tetragonal GeO2, substitutional mercury on the germanium site (Hg_Ge), charge 0, spin 1, about D2h symmetry, nucleus: Ge with 6 O at 1.84 to 1.91 Å, 3.49 Å from the atom with the most spin, mean of 4 alike
functional: HSE06
remark: the isotropic part lacks core polarization
⁷³Ge hyperfine principal value A1 (ordered by increasing magnitude): 0.94 MHz
intermediate-magnitude principal value of the ⁷³Ge hyperfine tensor: 1.46 MHz
⁷³Ge A-tensor eigenvalue of largest magnitude: 1.48 MHz

diamond-cubic Ge (Fd-3m, No. 227), carbon–sulfur defect pair (C_Ge–S_Ge), at the measured lattice, charge +1, spin 1/2, about C3v symmetry, nucleus: Ge with 4 Ge at 2.45 Å, 7.49 Å from the atom with the most spin, mean of 3 alike
functional: HSE06
remark: the isotropic part lacks core polarization
⁷³Ge hyperfine principal value A1 (ordered by increasing magnitude): -0.99 MHz
intermediate-magnitude principal value of the ⁷³Ge hyperfine tensor: -1.08 MHz
⁷³Ge A-tensor eigenvalue of largest magnitude: -2.11 MHz

4H-SiC (P63mc, No. 186), beryllium–germanium defect pair (Be_Si–Ge_Si), 4H polytype, charge -1, spin 1/2, on the hexagonal site of Si and the hexagonal site of Si, about C1 symmetry, nucleus: Ge with 4 C at 1.94 to 1.98 Å, part of the defect, 4.84 Å from the atom with the most spin
functional: HSE06
remark: the isotropic part lacks core polarization
⁷³Ge hyperfine principal value A1 (ordered by increasing magnitude): -0.23 MHz
intermediate-magnitude principal value of the ⁷³Ge hyperfine tensor: 4.00 MHz
⁷³Ge A-tensor eigenvalue of largest magnitude: 4.16 MHz